Q: What does r2SCAN+rVV10 give for Na-doped polar orthorhombic HfO2 (Pca2₁) with Na on 6.25% of cation sites and charge-compensating vacancies on 4.69% of O sites (fully relaxed, single Hf30Na2O61 SQS)?
A: The mean static k value at fixed strain is 24.1, the long-axis (a) static dielectric constant, strain-clamped is 19.4, the low-frequency dielectric constant along [010], clamped cell is 22.8 and the static dielectric constant along the polar c axis at fixed strain is 30.1.

Task: estimate the r²SCAN result for P_Ti at the coincidence-site interface between C54 TiSi2(001) and TiN(111) terminated by N (substituting for Ti 3.6 Å from the interface plane, 1 solute per 1.38 nm², 7:19 surface-cell match, 4.2° rotation, TiN strained -3.1% and -3.6%, a < b < c setting) (remark: not checked against measurements; an idealized interface, with no sites tried inside the TiN).
Answer: segregation energy relative to a substitutional site in bulk TiSi2 (negative = favorable segregation) -1.50 eV

Task: estimate the binary-encounter-Bethe (BEB) theory on Hartree-Fock orbitals with an ωB97M-V threshold result for gaseous Y(OH)(OiPr)2 (name: hydroxodiisopropoxoyttrium) (remark: not checked against measurements).
Answer: σ_ion (total, electron impact, 70 eV) 24.9 Å², σ_ion (total, electron impact, 100 eV) 24.8 Å², σ_ion (total, electron impact, 200 eV) 20.2 Å², σ_ion (total, electron impact, 500 eV) 12.1 Å² and σ_ion (total, electron impact, 1000 eV) 7.39 Å²

Q: What does rev-vdW-DF2 give for the reaction Cu(P(CH3)3)(acac)* → Cu(P(CH3)3)* + acac* on Al/Cu-terminated θ-CuAl2(101) (acac: acetylacetonate) (remark: this method missed its lab check; no saddle, as the path falls straight to the products)?
A: The energy of the highest point on the proposed path relative to the adsorbed reactant is 0.02 eV and the energy of the highest point on the proposed path relative to the gas-phase reactant is -2.66 eV.

Q: What does HSE give for an N vacancy with 2 F atoms added near the interface between Si2N2O and Si(001) (distance from interface 1 into the Si: 0.2 Å) (remark: one site in one model; the defect moves or rebonds away from this site; not checked against measurements)?
A: The binding energy (positive if bound) relative to 2 separate atoms of interstitial F 3.3 Å into the amorphous Si2N2O (Fermi level at the VBM of Si) is 6.29 eV and the binding energy (positive if bound) relative to 2 separate atoms of interstitial F 3.3 Å into the amorphous Si2N2O (Fermi level at mid-gap of Si) is 5.00 eV.

Task: estimate the PBEsol ΔSCF on r2SCAN+rVV10 geometries result for an Al atom (in C2H6Al; bonded to 2 C, and to 2 O of the surface) of the adsorbed product of the step O-H* + AlMe3 → O-AlMe2* + CH4 on hydroxylated rutile SnO2(110) slab, 4.7 terminal OH and 4.7 μ-OH per nm² (surface coverage 0.78 nm⁻²) (remark: its lab check passed, but had no case like this; its calibration, in a metal, may not carry over; the product may have lower forms).
Answer: Al 2p3/2 binding energy (referenced to the vacuum level of the adsorbate-free surface, calibrated to one measured line) 78.05 eV

Task: estimate the DD-r2SCAN + one-dimensional multiphonon theory with HSE06 coupling result for a defect pair of an Al vacancy and Si substituting for Al in wurtzite aluminum nitride in P63mc (total magnetic moment 2 μB for q = +2 and 3 μB for q = +1, metastable configuration at q = +2) (remark: may be a broken-symmetry spin state; the spin is unsure; the pair isn't bound at some charges; the carrier changes its orbital on the way; such values missed their lab check badly, and real capture can be far faster).
Answer: direct multiphonon hole capture cross-section at 300 K, charge state +1 4.9e-18 cm²

Task: estimate the DD-r2SCAN + one-dimensional multiphonon theory with HSE06 coupling result for Sn substituting for Hf in hafnon (hafnium silicate) (N↑ − N↓ equivalent to 1 μB at q = -1 and 0 μB at q = -2) (remark: one charge is never the lowest (negative U); the repulsion is overstated; such values missed their lab check badly, and real capture can be far faster).
Answer: electron trapping cross-section at 300 K, direct multiphonon mechanism, trap charge -1 before capture 1.3e-22 cm²

Task: estimate the HSE result for wurtzite-structure Al0.67Sc0.33N containing 4.17 at.% calcium and 4.17 at.% hafnium relative to total cations (fully relaxed, single Al28Sc16Hf2Ca2N48 SQS) (remark: the same calculation in r2SCAN+rVV10 missed its lab check).
Answer: squared thickness-mode coupling factor k_t² 22.8 %

Q: What does rev-vdW-DF2 give for the band of the bend of OH bonded to Hf and two La (the highest in wavenumber of 4 such; one mode per cell) at the reacting site after the step O-HfCl3* + H2O → O-HfCl2(OH)* + HCl (earlier: HfCl4 binds at O-H and loses Cl as HCl) on hydroxylated hexagonal La2O3(0001), with 10.0 OH per nm² (1.2 nm² cell) (remark: such values missed their lab check in r2SCAN+rVV10; one of several forms of this termination; the product may have lower forms)?
A: The harm. freq. is 818 cm-1.

Q: What does binary-encounter-Bethe (BEB) theory on G0W0 levels//ωB97X-D3(BJ) give for gaseous Ir(hfac)(C2H4) (name: (ethylene)(hexafluoroacetylacetonato)iridium) (remark: not checked against measurements)?
A: The electron-impact ionisation rate coefficient for Maxwellian electrons at kT = 2 eV is 1.1e-15 m³/s, the electron-impact ionisation rate coefficient for Maxwellian electrons at kT = 3 eV is 7.2e-15 m³/s, the electron-impact ionisation rate coefficient for Maxwellian electrons at kT = 5 eV is 4e-14 m³/s and the electron-impact ionisation rate coefficient for Maxwellian electrons at kT = 10 eV is 2e-13 m³/s.

Task: estimate the rev-vdW-DF2 result for a bilayer of GaSe-type GaInS2 (S-In-Ga-S from the bottom) on PtSe2 in AbC AbbA stacking (sites lettered from the bottom, anions in capitals, strained to a common lattice) (remark: not checked against measurements).
Answer: dipole potential step (upper vacuum relative to lower vacuum) 412.6 mV, interlayer C-mode frequency (rigid-layer approximation) 16.7 cm-1 and ω_LBM (rigid layers) 24.3 cm-1